Formula  Symmetry  Case  Theory  Remark  Result
1T-NbSe<sub>2</sub>  -  -  vdW-DF-cx  -  lowest optical-branch frequency at the BZ center (negative for an imaginary mode) 140.9 cm-1
Mn<sub>4</sub>CP  I422  -  r2SCAN meta-GGA  without LO-TO splitting  ω<sub>max</sub>(Γ) 441 cm-1
CuAgZnGeS<sub>4</sub>  I-4  +2.25% shear strain between [110] and [001]  PBEsol+D3(BJ)  -  computed smallest direct gap 0.368 eV
LaAlF<sub>6</sub>  Fm-3m  -  SevenNet-l3i5 (machine-learned potential)  without LO-TO splitting  ω<sub>max</sub>(Γ) 607 cm-1
Sn<sub>6</sub>Si<sub>5</sub>Ge  Cm  -  MACE-MPA-0 (machine-learned potential)  -  cell volume per atom 27.4 Å3/atom
NbW2CN2  Cm  -  r2SCAN meta-GGA  -  computed energy band gap 0.00 eV
Sc<sub>6</sub>Si<sub>2</sub>GeSe<sub>3</sub>  C2/m  -  SG4  -  cell volume per atom 19.8 Å3/atom
InGa<sub>2</sub>SbAs<sub>2</sub>  Cm  -  DFT (PBEsol)  without LO-TO splitting  ω<sub>max</sub>(Γ) 256 cm-1
Ti<sub>2</sub>VC<sub>3</sub>  Immm  -  HISS  -  cell volume per atom 9.4 Å3/atom
Sc<sub>2</sub>PtPd  Fm-3m  -  SG4  -  electronic density of states near the Fermi level (within about 0.2 eV) 0.663 states/eV per atom; average v<sub>F</sub> 5.690 10⁵ m/s; directionally averaged bare plasma frequency 5.980 eV; product of resistivity and electron mean free path, averaged over directions 8.702 10⁻¹⁶ Ω m²
SrCaGaSbO<sub>6</sub>  I-4  -  MACE-MPA-0 (machine-learned potential)  -  ω<sub>max</sub>(Γ) of the simulation cell 730.2 cm-1
CsKAuSb  P21/m  -  HLE16  -  average high-frequency dielectric constant 5.468; mean long-wavelength refractive index 2.338
TaSb4  C2/c  -  HSE06 hybrid DFT  -  electronic density of states near the Fermi level (within about 0.2 eV) 0.359 states/eV per atom
SiSTe  P2<sub>1</sub>/c  -  r²SCAN+rVV10  -  formation energy -0.43 eV/atom
NaAg<sub>4</sub>Cl<sub>5</sub>  I4/mmm  +0.75% uniaxial strain along [001]  PET-MAD-S 1.6+D3(BJ) (machine-learned potential)  -  lowest optical-branch frequency at the BZ center (negative for an imaginary mode) 12.79 cm-1
ordered AlP<sub>0.5</sub>Sb<sub>0.5</sub>  R3m  -3% biaxial strain in the (10-10) plane  MS1  -  cell volume per atom 24.0 Å3/atom
Sc<sub>3</sub>S<sub>4</sub>  I4/mmm  +1.6% biaxial strain in the (100) plane, other dimensions held  BEEF-vdW  -  electronic density of states near the Fermi level (within about 0.2 eV) 0.317 states/eV per atom; E(ε) − E(0) 5.892 meV atom⁻¹; ⟨σ<sub>∥</sub>⟩ (tension positive) 2.965 GPa
Mg<sub>2</sub>HgZnTe<sub>4</sub>  P3m1  -  DFT (PBEsol)  -  formation energy -0.53 eV/atom
Nb3GaC2  P63/mmc  -  HSE06 hybrid DFT  -  electronic density of states near the Fermi level (within about 0.4 eV) 0.212 states/eV per atom
Ba2SrRuS6  R-3  -  DFT (PBEsol)  not the ground state  electronic density of states near the Fermi level (within about 0.2 eV) 0.978 states/eV per atom; DOS spin polarization near E<sub>F</sub> 11.49 %; largest local magnetic moment (spin contribution) 1.144 μB
HfTaIn4  P4/mmm  -  rev-vdW-DF2  -  lowest optical-branch frequency at the BZ center (negative for an imaginary mode) 63.56 cm-1
Cs<sub>2</sub>Li<sub>2</sub>PtO<sub>4</sub>  C2/m  -  r2SCAN meta-GGA  without LO-TO splitting  ω<sub>max</sub>(Γ) 714 cm-1
ZrVBr<sub>6</sub>  P-31m  -  PBEsol+SOC  -  largest local magnetic moment (spin contribution) 2.363 μB; largest magnitude of the atomic orbital moment μ<sub>L</sub> 0.006 μB
Ta<sub>3</sub>FeRh<sub>2</sub>  P4/mmm  on the lattice of Hf3FeRh2  DFT-LDA  -  computed energy band gap 0.00 eV